Simulation summary

## C3H7ClFN (P2_1/c)
r2SCAN+rVV10 results
elastic constant (C46): 1.3 GPa

## BaGa3Al4 intermetallic (P4/mmm)
r²SCAN results
elastic constant (C11): 109 GPa
elastic constant (C12): 31.6 GPa
elastic constant (C13): 36.3 GPa
elastic constant (C33): 128 GPa
elastic constant (C44): 59.8 GPa
elastic constant (C66): 43.0 GPa

## CuGe3P4 (Pmn2_1)
r²SCAN results
elastic constant (C44): 39.1 GPa
elastic constant (C55): 48.9 GPa
elastic constant (C66): 55.3 GPa

## LaPd3Al2 intermetallic (P6/mmm)
r²SCAN results
elastic constant (C11): 188 GPa
elastic constant (C12): 76.0 GPa
elastic constant (C13): 92.5 GPa
elastic constant (C33): 221 GPa
elastic constant (C44): 55.0 GPa

## Sr11(CN2)2N6 (P42/mnm)
r²SCAN results
elastic constant (C11): 82.8 GPa
elastic constant (C12): 52.9 GPa
elastic constant (C13): 38.2 GPa
elastic constant (C33): 117 GPa
elastic constant (C44): 19.4 GPa
elastic constant (C66): 34.9 GPa

## In4AsP3 (P-43m)
r2SCAN+rVV10 results
elastic constant (C11): 95.6 GPa
elastic constant (C12): 54.0 GPa
elastic constant (C44): 43.6 GPa

## filled skutterudite LaOs4Sb12
r²SCAN results
elastic constant (C11): 226 GPa
elastic constant (C12): 52.7 GPa
elastic constant (C44): 49.8 GPa

## Sc3MgGa2 intermetallic (P4/mmm)
r²SCAN results
elastic constant (C11): 93.2 GPa
elastic constant (C12): 62.9 GPa
elastic constant (C13): 59.3 GPa
elastic constant (C33): 84.9 GPa
elastic constant (C44): 74.3 GPa
elastic constant (C66): 66.4 GPa

## GdRhIn intermetallic (P-62m)
r²SCAN results
elastic constant (C11): 142 GPa
elastic constant (C12): 89.2 GPa
elastic constant (C13): 86.7 GPa
elastic constant (C33): 128 GPa
elastic constant (C44): 44.2 GPa

## yttrium magnesium vanadium oxide Y4MgV3O12 (P-1)
r2SCAN+U results
elastic constant (C45): 0.1 GPa
elastic constant (C46): -4.3 GPa
elastic constant (C56): -0.5 GPa

## CaMgZn2Al intermetallic (I-4m2)
r²SCAN results
elastic constant (C11): 74.2 GPa
elastic constant (C12): 42.1 GPa
elastic constant (C13): 44.1 GPa
elastic constant (C33): 83.4 GPa
elastic constant (C44): 33.6 GPa
elastic constant (C66): 38.3 GPa

## Sc5CS4 (I4/m)
r²SCAN results
elastic constant (C11): 207 GPa
elastic constant (C12): 56.5 GPa
elastic constant (C13): 41.2 GPa
elastic constant (C33): 260 GPa
elastic constant (C44): 63.6 GPa
elastic constant (C66): 67.4 GPa

## calcium gallium arsenide CaGaAs (Pnma)
r²SCAN results
elastic constant (C11): 76.8 GPa
elastic constant (C12): 23.5 GPa
elastic constant (C13): 39.3 GPa
elastic constant (C22): 97.6 GPa
elastic constant (C23): 40.4 GPa
elastic constant (C33): 83.5 GPa

## Ti2Pd4Zn3 intermetallic (C2/m)
r²SCAN results
elastic constant (C44): 82.1 GPa
elastic constant (C55): 49.5 GPa
elastic constant (C66): 75.8 GPa
elastic constant (C15): 20.3 GPa
elastic constant (C25): -5.0 GPa
elastic constant (C35): -20.4 GPa

## C8H8NO9Pr (P-1)
r2SCAN+rVV10 results
elastic constant (C24): 0.7 GPa
elastic constant (C25): 6.7 GPa
elastic constant (C26): 6.3 GPa
elastic constant (C34): -9.9 GPa
elastic constant (C35): 10.5 GPa
elastic constant (C36): -5.7 GPa

## C-type AlP3O9 (Cc)
r²SCAN results
elastic constant (C11): 173 GPa
elastic constant (C12): 42.1 GPa
elastic constant (C13): 20.8 GPa
elastic constant (C22): 144 GPa
elastic constant (C23): 32.1 GPa
elastic constant (C33): 130 GPa

## TaPd2Pt4 intermetallic (C2/m)
r²SCAN results
elastic constant (C46): 5.5 GPa

## Sc3MgN (C2/m)
r²SCAN results
elastic constant (C46): -17.4 GPa

## sulvanite-type Cu3TaS4
r²SCAN results
elastic constant (C11): 97.5 GPa
elastic constant (C12): 14.7 GPa
elastic constant (C44): 20.0 GPa

## BaSrAg2S2F2 (P4mm)
r²SCAN results
elastic constant (C11): 112 GPa
elastic constant (C12): 33.8 GPa
elastic constant (C13): 46.0 GPa
elastic constant (C33): 77.8 GPa
elastic constant (C44): 31.7 GPa
elastic constant (C66): 24.6 GPa

## NH4Gd(C2O4)2·H2O (P2/c)
r2SCAN+rVV10 results
elastic constant (C44): 13.6 GPa
elastic constant (C55): 42.3 GPa
elastic constant (C66): 11.6 GPa
elastic constant (C15): 12.0 GPa
elastic constant (C25): 6.1 GPa
elastic constant (C35): 1.2 GPa

## BaZn2 intermetallic (C2/c)
r²SCAN results
elastic constant (C44): 8.4 GPa
elastic constant (C55): 16.7 GPa
elastic constant (C66): 7.7 GPa
elastic constant (C15): 10.0 GPa
elastic constant (C25): 2.2 GPa
elastic constant (C35): -2.7 GPa

## pyrite-type PdN2 (Pa-3)
r²SCAN results
elastic constant (C11): 133 GPa
elastic constant (C12): 34.9 GPa
elastic constant (C44): 36.7 GPa

## CdCl2-type NiCl2
r2SCAN+U+rVV10 results
elastic constant (C11): 105 GPa
elastic constant (C12): 28.7 GPa
elastic constant (C13): 9.6 GPa
elastic constant (C33): 30.4 GPa
elastic constant (C44): 7.3 GPa
elastic constant (C14): -1.8 GPa

## zirconium vanadium selenide ZrV2Se4 (Cm)
r²SCAN results
elastic constant (C44): 49.5 GPa
elastic constant (C55): 44.1 GPa
elastic constant (C66): 39.7 GPa
elastic constant (C15): -10.2 GPa
elastic constant (C25): 7.6 GPa
elastic constant (C35): 10.5 GPa

## NaBeB3O6 (Pna2_1)
r²SCAN results
elastic constant (C11): 45.2 GPa
elastic constant (C12): 19.1 GPa
elastic constant (C13): 33.8 GPa
elastic constant (C22): 69.0 GPa
elastic constant (C23): 2.6 GPa
elastic constant (C33): 42.5 GPa

## molybdenum iron boride MoFeB2 (Amm2)
r²SCAN results
elastic constant (C44): 176 GPa
elastic constant (C55): 183 GPa
elastic constant (C66): 218 GPa

## WMoSe2S2 (P-3m1)
r2SCAN+rVV10 results
elastic constant (C11): 220 GPa
elastic constant (C12): 51.7 GPa
elastic constant (C13): 10.8 GPa
elastic constant (C33): 49.0 GPa
elastic constant (C44): 15.7 GPa
elastic constant (C14): 0.0 GPa

## BaB4O7 (Pnma)
r²SCAN results
elastic constant (C11): 348 GPa
elastic constant (C12): 111 GPa
elastic constant (C13): 83.8 GPa
elastic constant (C22): 300 GPa
elastic constant (C23): 89.1 GPa
elastic constant (C33): 352 GPa

## Sc4As2SeS (P2/m)
r²SCAN results
elastic constant (C11): 166 GPa
elastic constant (C12): 45.6 GPa
elastic constant (C13): 58.7 GPa
elastic constant (C22): 171 GPa
elastic constant (C23): 59.9 GPa
elastic constant (C33): 158 GPa

## barium bismuth telluride BaBi2Te4 (Cmcm)
r2SCAN+rVV10 results
elastic constant (C11): 69.9 GPa
elastic constant (C12): 32.4 GPa
elastic constant (C13): 25.9 GPa
elastic constant (C22): 52.2 GPa
elastic constant (C23): 35.3 GPa
elastic constant (C33): 56.8 GPa

## barium tin telluride BaSn2Te3 (C2/c)
r2SCAN+rVV10 results
elastic constant (C44): 1.1 GPa
elastic constant (C55): 35.6 GPa
elastic constant (C66): 5.8 GPa
elastic constant (C15): -16.7 GPa
elastic constant (C25): 1.8 GPa
elastic constant (C35): 18.0 GPa